DFT results

Calculations on TiCu3Zn [Cmcm] with r2SCAN yield a plasma frequency of 3.55 eV, an rms band velocity at the Fermi level of 4.73 ×10⁵ m/s, a ρ_0 × λ of 19.5 ×10⁻¹⁶ Ω m², a minimum plasma frequency of 2.44 eV, a Drude plasma energy (maximum over directions) of 4.42 eV and a product of resistivity and electron mean free path along the most favourable axis of 13.7 ×10⁻¹⁶ Ω m².

Calculations on Ti4Co2Ni3 [C2/m] with r2SCAN yield a plasma frequency of 2.49 eV, an rms band velocity at the Fermi level of 2.14 ×10⁵ m/s, a ρ_0 × λ of 19.1 ×10⁻¹⁶ Ω m², a minimum plasma frequency of 2.33 eV, a Drude plasma energy (maximum over directions) of 2.58 eV and a product of resistivity and electron mean free path along the most favourable axis of 17.7 ×10⁻¹⁶ Ω m².

With r2SCAN, we obtain for ZrCoCu [Cmcm] a plasma frequency of 4.00 eV, an rms band velocity at the Fermi level of 3.42 ×10⁵ m/s, a ρ_0 × λ of 11.7 ×10⁻¹⁶ Ω m², a minimum plasma frequency of 3.59 eV, a Drude plasma energy (maximum over directions) of 4.27 eV and a product of resistivity and electron mean free path along the most favourable axis of 9.56 ×10⁻¹⁶ Ω m².

Calculations on Ba3Au3In8 [Immm] with r2SCAN yield a plasma frequency of 3.10 eV, an rms band velocity at the Fermi level of 5.00 ×10⁵ m/s, a ρ_0 × λ of 28.0 ×10⁻¹⁶ Ω m², a minimum plasma frequency of 2.94 eV, a Drude plasma energy (maximum over directions) of 3.21 eV and a product of resistivity and electron mean free path along the most favourable axis of 26.5 ×10⁻¹⁶ Ω m².